Computed values

Compound	Space group	Case	Functional	Remark	Result
bare Mo(110) surface	-	reaction Mo(CO)6 → Mo(CO)5* + CO* at a full inhibitor layer of acetylacetone (enol) (bound by Hacac → C5H7O2* + ½ H2; 3.3 per nm²), surface cell area 1.54 nm², p = 10 Pa	transition-state theory on rev-vdW-DF2//r2SCAN+rVV10	not checked against measurements; from a constrained structure, not a true saddle; with estimated vibrations	Arrhenius parameter Ea for the rate constant from the adsorbed state at 250 °C 1.26 eV; decadic logarithm of the rate coefficient in s⁻¹ for reaction out of the adsorbed state at 250 °C -3.2; log10(k_rev/s⁻¹) at 250 °C 8.6; log10 of the site-normalised forward rate (s⁻¹) at 250 °C, reverse step neglected -12.9
amorphous InGaZnO4 of low density (5.53 g/cm³)	-	In atom (neighbours O at 2.10, 2.11, 2.12, 2.14 and 2.23 Å; nearest metal Ga at 2.94 Å; 2.54 Å from the defect) at an O vacancy (charge +1; the missing O was bonded to 2 In, 1 Ga and 1 Zn; nearest metals Ga at 1.7 Å, Zn at 2.0 Å, In at 2.5 Å, In at 2.9 Å and Ga at 3.2 Å)	LAK on r2SCAN geometries	a learned potential made the glass; this form is never the stable one in HSE06	local s spin magnetization inside the PAW sphere 0.002 electrons; p-projected spin density integrated over the atomic PAW sphere 0.001 electrons; local d spin magnetization in the PAW sphere 0.004 electrons
the gas-phase silylation GaF3 + SiH2Cl2 → Ga(SiHCl2)F2 + HF	-	-	transition-state theory with Eckart tunneling on ωB97M-V//ωB97X-D3(BJ)	not checked against measurements	log10 of the bimolecular rate constant in cm³/(molecule·s) at 100 °C (high-pressure limit) -32.9; log10 of the bimolecular rate constant in cm³/(molecule·s) at 200 °C (high-pressure limit) -29.0; log10 of the bimolecular rate constant in cm³/(molecule·s) at 300 °C (high-pressure limit) -26.4; log10 of the bimolecular rate constant in cm³/(molecule·s) at 400 °C (high-pressure limit) -24.5
amorphous In-Ga-Zn oxide (In:Ga:Zn = 5:1:3)	-	O atom (neighbours Ga at 1.87 Å (which has 4 O), Zn at 1.98 Å (4 O), In at 2.14 Å (5 O), Zn at 2.31 Å (4 O)), defect-free, quenched sample 4, 1 eV broadening, energy scale calibrated to ZnO's measured peak	r2SCAN with half a core hole	not checked against measurements; a learned potential made the glass	cross section at the 1st of 2 maxima in the O K-edge NEXAFS spectrum 1.39 Mb; absolute height of the 2nd of 2 peaks in the oxygen K-edge absorption spectrum 0.52 Mb
polar orthorhombic (Pca21) Hf0.5Zr0.5O2 with Al on 3.12% of the cation sites, Y on 3.12% of the cation sites and compensating vacancies on 1.56% of the O sites	-	stress-free, one quasi-random Hf15Zr15AlYO63 cell, uniform polarization reversal with the polar and spacer layers swapping roles	DFT (PBEsol)	the same calculation in r2SCAN+rVV10 missed its lab check; another path to the same state is lower; real films switch at far lower fields	theoretical intrinsic coercivity from the steepest slope of the polarization-reversal path, forward 15.9 MV/cm; intrinsic switching field from the maximum slope of the energy path, backward 10.4 MV/cm
Si(100)-(2×1):H with one H per dimer atom	-	reaction Si-H* + Ru(cymene)(chd) → Si-Ru(chd)(cymene·H)* (Ru(cymene)(chd) = (1,3-cyclohexadiene)(p-cymene)ruthenium), supercell area of 1.18 nm²	r2SCAN+rVV10	this method missed its lab check on barriers; a higher saddle may lie on the way; a lower path may exist	TS energy relative to separated reactants 0.33 eV
diffusion of subsurface C toward the Ru(0001) surface	-	1.7 C atoms/nm², from the lowest-energy site at a depth of 2.15–4.3 Å to the lowest-energy site within 2.15 Å below the surface	r2SCAN+rVV10 + harmonic transition-state theory on rescaled rev-vdW-DF2 geometries and vibrations	-	lg(k/s⁻¹) at 200 °C -8.5; lg(k/s⁻¹) at 300 °C -4.8; lg(k/s⁻¹) at 400 °C -2.1
the aqueous cleavage of the Si-N bond of Si(NH2)3-NHSiH3 (a cluster model of silicon nitride) by OH⁻	-	3 further explicit waters, etchant at 1 mol/L, associative path	ωB97M-V/SMD//B3LYP-D4	this method missed its lab check	reactant complex (RC) electronic energy relative to infinitely separated reactants -40.0 kJ/mol; electronic energy of the first transition state (Si-O bond formation) relative to the separated reactants -4.8 kJ/mol; electronic energy of INT1 (adduct) relative to the isolated reactants -45.9 kJ/mol; electronic energy change from the isolated reactants to transition state 2 (hydrogen transfer) -11.0 kJ/mol; electronic energy of the adduct intermediate IM2 with respect to the separated reactants -19.7 kJ/mol; electronic energy of the silicon–nitrogen bond cleavage transition state (TS3) referenced to the infinitely separated reactants -7.5 kJ/mol
an isolated pair of neutral Li and Zn atoms	-	lowest electronic state found, classical scattering by the repulsive part of the potential, by centre-of-mass energy	scalar-relativistic LDA	not checked against measurements	cross section for momentum transfer at an energy of 100 eV 1.56 Å²; cross section for momentum transfer at an energy of 300 eV 0.787 Å²; cross section for momentum transfer at an energy of 1000 eV 0.315 Å²; cross section for momentum transfer at an energy of 3000 eV 0.122 Å²
α-tin(II) oxide	P4/nmm, no. 129	cadmium on the tin site, atoms exchanged with reservoirs of the pure elements	HSE06 hybrid DFT	an unsure finite-size correction; not checked against measurements	ΔHf (EF = E_VBM + Eg/2) 0.54 eV; ground-state defect charge for EF − EV = Eg/2 0.00 e; E_f(q = 0, EF = E_VBM) 0.54 eV
gas-phase dissociative electron attachment e⁻ + Ge(NMe2)4 → Ge(NMe2)3⁻ + NMe2	-	-	ωB97M-V//ωB97X-D3(BJ)	not checked against measurements	thermochemical threshold Eth(0 K) 1.26 eV
HNMe2 adsorbed on bare α-quartz SiO2(0001), closed by siloxane bridges	-	molecular adsorption, coverage 0.70 nm⁻²	rev-vdW-DF2//r2SCAN+rVV10	not checked against measurements	electronic adsorption energy ΔE_ads, exothermic negative -0.28 eV
Gd,Nb-codoped polar orthorhombic Hf₀.₅Zr₀.₅O₂ (Pca2₁) with 12.5% Gd and 12.5% Nb on the cation sites	-	stress-free, Hf₁₂Zr₁₂Gd₄Nb₄O₆₄ SQS supercell, one configuration	r2SCAN meta-GGA	-	εr^S (static, mean) 27.7; εaa(0) at fixed strain, a being the long axis 22.5; ε22^S (static) 30.0; κ along the polar axis c (static, fixed strain) 30.5
amorphous SiCN:H with a hydrogen content of 39 at.% (simulation cell Si₃₆N₂₂C₂₈H₅₄)	-	one HCl molecule, lowest-energy site in one cell, centered 2.79 Å from the nearest atom of the pristine glass, shortest H–H contact 1.54 Å	PBE0-D3(BJ) on r2SCAN+rVV10 geometries	not checked against measurements; the glass is a bond-switching model; for the intact gas, which may also react with the glass	gas insertion energy E_ins (w.r.t. the free gas, negative for binding) -0.47 eV
Zr(NMe2)4 adsorbed on fluorinated monoclinic HfO2(001), with 7.6 bridging F per nm²	-	coverage 0.95 per nm², intact	rev-vdW-DF2//r2SCAN+rVV10	not checked against measurements; one of several forms of this termination; the surface is metastable, as it has a lower form	electronic adsorption energy ΔE_ads, exothermic negative -2.88 eV
substrate-free film of 3 cation layers cut parallel to (001) from crystalline TiO₂ of the α-PbO₂ structure type (Pbcn)	-	Miller indices referred to a 4.5 × 5.5 × 4.9 Å cell, clean surface	LDA on r2SCAN+rVV10 geometries	not checked against measurements; these methods wrongly put other TiO2 phases below rutile	ΔE vs. bulk rutile (P42/mnm) 783.4 meV per cation; energy of the bulk counterpart above bulk rutile (P42/mnm) -28.2 meV per cation
otherwise H-covered diamond(001)-2×1	-	reaction H(g) + CH3* → CH2* + H2(g) (abstraction by a radical) at a surface C atom, adjacent C-H group, surface supercell of 1.01 nm²	transition-state theory on rev-vdW-DF2//r2SCAN+rVV10	r2SCAN+rVV10 missed its lab check on barriers	log10(rate/s⁻¹) per free site from the gas at 1 Torr, 700 °C 5.2; log10(rate/s⁻¹) per free site from the gas at 1 Torr, 900 °C 5.2; log10(rate/s⁻¹) per free site from the gas at 1 Torr, 1100 °C 5.2
β-trisilicon tetranitride	-	nitrogen self-interstitial, spin-polarized, total moment 0 μB at charge state -1 and 1 μB at charge state -2, not the lowest-energy structure but a metastable one at charge state -1	HSE06 + one-dimensional multiphonon theory	one charge is never the lowest (negative U); other routes probably dominate; such values missed their lab check badly, and real capture can be far faster	hole trapping cross-section at room temperature, direct multiphonon mechanism, trap charge -2 before capture 2.8e-19 cm²; hole trapping cross-section at 150 K, direct multiphonon mechanism, trap charge -2 before capture 3.3e-19 cm²; hole trapping cross-section at 450 K, direct multiphonon mechanism, trap charge -2 before capture 5e-19 cm²; hole trapping coefficient at room temperature via direct multiphonon emission, trap charge state -2 prior to capture 3.2e-12 cm³/s; activation energy of the hole capture cross section near 300 K for charge state -2 0.02 eV
the gas-phase reaction GeCl(OH)3 → Ge(OH)3 + Cl	-	-	a collision-limit estimate on ωB97M(2)//PBE0-D3(BJ)	not checked against measurements	upper bound on log10(k∞/s⁻¹) at 200 °C -27.5; upper bound on log10(k∞/s⁻¹) at 300 °C -19.7; upper bound on log10(k∞/s⁻¹) at 400 °C -14.2
M-phase (P21/c) ZrO₂ (001) film with 6 layers of metal ions and vacuum on both sides	-	both surfaces substituted, each with 1 × (3 O → 2 N) per 27 Å²	one-shot HSE06 on r2SCAN+rVV10 orbitals and geometries	not checked against measurements	specific surface energy (mean of both faces, relative to the crystal and free NH3 and H2O at 0 K) 4.44 J/m²; energy with respect to the bulk monoclinic (P21/c) phase and isolated NH₃ and H₂O molecules at 0 K 1240.1 meV per cation; reaction energy per 3 O replaced by 2 N in the bare film, consuming NH₃ and releasing H₂O (negative if favorable) 4.968 eV; Δ(E_vac − E_VBM) relative to the bare film (bulk VBM, mean of the two faces) 0.28 eV
gas-phase reaction AlEtCl2 → AlHCl2 + C2H4	-	-	CCSD(T)//PBE0-D3(BJ)	not checked against measurements	298 K reaction enthalpy 123.7 kJ/mol
clean Si(001)-2×1, with one Ge atom just under the site	-	reaction SiH4(g) → SiH3* + H* (dissociative adsorption) at the two atoms of one dimer (bare Si and bare Si), 2.36 nm² cell	transition-state theory on HSE06-D3(BJ)//r2SCAN+rVV10	r2SCAN+rVV10 missed its lab check on barriers	log10 of the surface reaction rate constant in s⁻¹, starting from the adsorbed state, at 800 °C 10.8; log10 of the surface reaction rate constant in s⁻¹, starting from the adsorbed state, at 1000 °C 11.0
regular hafnium-oxygen bond near the interface of amorphous HfO₂ on amorphous InGaZnO₄	-	1.5 Å into the amorphous HfO2 from interface 2, total charge 0, reaction: Hf-O + H2 → Hf-H + H-O	r2SCAN meta-GGA	one path at one site in one model; more than one step, with one saddle converged; not checked against measurements	forward reaction barrier 0.81 eV; reverse reaction barrier 0.42 eV
wz-AlN:Li,Si with 2.08% Li and 4.17% Si as percentages of all cation sites	-	stress-free, Al₄₅Si₂LiN₄₈ SQS supercell, one configuration	r2SCAN+rVV10	-	mean Bader net atomic charge on aluminum 2.50 e; mean Bader net atomic charge on silicon 3.15 e; mean Bader net atomic charge on lithium 0.87 e; mean Bader net atomic charge on nitrogen -2.49 e
fully oxygen-covered TiN(111), with the O adatoms extending the N sublattice and a third of them carrying H	-	surface O atom (bonded to 3 Ti; accepting an H bond from N; 0.1 Å below the adsorbate-free surface's top heavy atom) beside reacted BuNH2 (turned into C4H12N (with H from the slab, with no bond to the surface)), adsorbed at a surface density of 1.08 × 10¹⁴ per cm²	r2SCAN+rVV10	an idealized termination; other products may be lower	shortest O-Ti bond distance 2.00 Å; longest O–Ti bond 2.04 Å; acceptor···H separation in the H bond accepted from N–H 1.52 Å
gaseous CoBr	-	-	PBE0-D3(BJ)	-	relative energy of the broken-symmetry singlet (triplet = 0) 75.0 kJ/mol
•Si≡N3 defect near the interface of Si₃N₄ on polar-face Al₀.₂₅Ga₀.₇₅N	-	1.0 Å into the amorphous Si3N4 from interface 2, the N face, (000-1), of Al0.25Ga0.75N against Si3N4, total charge 0, reaction: among the atoms of Si• + HCl, a step that breaks N-Si and Si-H and forms N-H and Si-Cl	r2SCAN+rVV10	one path at one site in one model; not checked against measurements	EIS relative to neutral DB + HCl(g) -0.37 eV; ΔE of reaction, isolated reactants to isolated products 0.49 eV
ion-pair dissociation of gaseous Cu(N₂) into Cu⁻ and N₂⁺ by electron impact	-	-	CCSD(T)//ωB97X-D3(BJ)	not checked against measurements	thermochemical threshold Eth(0 K) 14.32 eV
zinc-blende carborundum	-	oxygen on the carbon site, 3C polytype, charge +1, spin 1/2, about Td symmetry, nucleus: C with 4 Si at 1.88 to 1.89 Å, 3.59 Å from the atom with the most spin, mean of 6 alike	PBEsol on HSE06 geometries	the cell is far too small for this state	isotropic ¹³C hyperfine coupling constant 17.1 MHz; b(¹³C) (where A∥ = a + 2b) -0.03 MHz; Voronoi spin population of the atom 0.003 electrons
an isolated pair of neutral Ba and La atoms	-	lowest electronic state found, spin-unrestricted	scalar-relativistic MP2	unlike r2SCAN's	twice the total spin projection (2S_z) at 1.4 Å 1; twice the total spin projection (2S_z) at 1.6 Å 3; twice the total spin projection (2S_z) at 2.4 Å 1; twice the total spin projection (2S_z) at 2.6 Å 1; twice the total spin projection (2S_z) at 2.8 Å 1
Al(N(CH₃)₂)F₂ adsorbed on Al-terminated RuAl(100)	-	-	optB88-vdW//rev-vdW-DF2	the same calculation in rev-vdW-DF2 missed its lab check on binding energies	Gibbs free energy change on adsorption (harmonic) at 200 °C and 10 Pa -1.58 eV; Gibbs free energy change on adsorption (harmonic) at 300 °C and 10 Pa -1.28 eV; Gibbs free energy change on adsorption (harmonic) at 400 °C and 10 Pa -0.99 eV
amorphous In-Ga-Zn-O (In:Ga:Zn = 2:1:1)	-	O atom (bonded to 2 In, 1 Ga and 1 Zn; 3.03 Å from the defect) at interstitial H (charge +1; as a hydroxyl; nearest metals Zn at 2.5 Å, In at 2.6 Å, In at 2.7 Å, In at 2.9 Å and In at 3.2 Å)	r2SCAN meta-GGA	such values missed their lab check; a learned potential made the glass	NQCC C_Q for ¹⁷O 3.85 MHz; EFG asymmetry parameter η 0.59